Simulation summary

At the ωB97M-V//ωB97X-D3(BJ) level, gaseous W(CO)4(N2) (name: tetracarbonyl(dinitrogen)tungsten) (remark: not checked against measurements) shows a vertical electron affinity of 1.68 eV, an adiabatic electron affinity of 1.87 eV and an anion vertical detachment energy of 2.04 eV.
According to B2GP-PLYP-D3(BJ)//ωB97X-D3(BJ), gaseous RhOBr (name: bromooxorhodium) (remark: not checked against measurements; spin-contaminated) has a vertical electron affinity of 2.29 eV.
At the CCSD(T)//ωB97X-D3(BJ) level, gaseous CFBr (name: bromofluoromethylene) (remark: not checked against measurements) shows a vertical electron affinity of 0.76 eV, an adiabatic electron affinity of 1.27 eV and an anion vertical detachment energy of 1.79 eV.
According to B2GP-PLYP-D3(BJ)//ωB97X-D3(BJ), gaseous Ta(O)Me (name: methyloxotantalum) (remark: not checked against measurements; spin-contaminated) has a vertical electron affinity of 1.02 eV.
According to PBE0-D3(BJ)//ωB97X-D3(BJ), gaseous Pd(O2CH) (name: (formato)palladium) (remark: not checked against measurements; lacks the spin-orbit correction) has a vertical electron affinity of 0.89 eV.
At the B2GP-PLYP-D3(BJ)//ωB97X-D3(BJ) level, gaseous NbMe (name: methylniobium) (remark: not checked against measurements; spin-contaminated) shows a vertical electron affinity of 0.56 eV.
According to CCSD(T)//ωB97X-D3(BJ), gaseous GeH2I (name: iodogermyl radical) (remark: not checked against measurements; probably a little low, as the bonds to iodine come out too short) has a vertical electron affinity of 1.72 eV and an anion vertical detachment energy of 3.05 eV.
According to r2SCAN-D4//ωB97X-D3(BJ), gaseous SnBr2I (name: dibromoiodotin) (remark: not checked against measurements; probably a little low, as the bonds to iodine come out too short) has a vertical electron affinity of 3.11 eV and an anion vertical detachment energy of 4.06 eV.
According to B2GP-PLYP-D3(BJ)//ωB97X-D3(BJ), gaseous Co(SiH3) (name: (silyl)cobalt) (remark: not checked against measurements; the double hybrid and the other functionals disagree; an electronic state is unsure) has a vertical electron affinity of -0.06 eV.
According to PBE0-D3(BJ)//ωB97X-D3(BJ), gaseous TeI3 (name: tellurium triiodide) (remark: not checked against measurements; probably a little low, as the bonds to iodine come out too short) has a vertical electron affinity of 2.85 eV and an anion vertical detachment energy of 3.70 eV.
At the B2GP-PLYP-D3(BJ)//ωB97X-D3(BJ) level, gaseous InMeI (name: iodo(methyl)indium) (remark: not checked against measurements; probably a little low, as the bonds to iodine come out too short) shows a vertical electron affinity of 1.67 eV and an anion vertical detachment energy of 2.44 eV.
At the CCSD(T)//ωB97X-D3(BJ) level, gaseous Ir(CO)(NH3) (name: ammine(carbonyl)iridium) (remark: not checked against measurements; includes a large, rough spin-orbit shift) shows a vertical electron affinity of 0.60 eV, an adiabatic electron affinity of 0.74 eV and an anion vertical detachment energy of 0.78 eV.
According to r2SCAN-D4//ωB97X-D3(BJ), gaseous CoOF2 (name: difluorooxocobalt) (remark: not checked against measurements) has a vertical electron affinity of 2.72 eV, an adiabatic electron affinity of 3.65 eV and an anion vertical detachment energy of 4.33 eV.
According to ωB97M-V//ωB97X-D3(BJ), gaseous Mo(C2H4) (name: (ethylene)molybdenum) (remark: not checked against measurements; spin-contaminated) has a vertical electron affinity of 0.51 eV.
According to ωB97M-V//ωB97X-D3(BJ), gaseous NiF3 (name: nickel trifluoride) (remark: not checked against measurements) has a vertical electron affinity of 4.34 eV, an adiabatic electron affinity of 4.84 eV and an anion vertical detachment energy of 5.34 eV.
According to B2GP-PLYP-D3(BJ)//ωB97X-D3(BJ), gaseous RuHCl3 (name: trichlorohydridoruthenium) (remark: not checked against measurements; a ground state's spin is unsure; spin-contaminated) has a vertical electron affinity of 2.51 eV, an adiabatic electron affinity of 3.15 eV and an anion vertical detachment energy of 3.50 eV.